Computed values

When InGaAl4P2As4 in Pmm2 ((1,1) superlattice) is calculated with PET-OMAD-S (machine-learned potential), the arithmetic mean of the Voigt and Reuss shear moduli is 35.34 GPa, the Young's modulus (Voigt–Reuss–Hill average) is 90.47 GPa, the Poisson's ratio (Voigt–Reuss–Hill average) is 0.280, the Vickers hardness (empirical model) is 5.336 GPa, the vL (polycrystal) is 5.396 km/s and the transverse acoustic velocity vT in polycrystalline form is 2.982 km/s.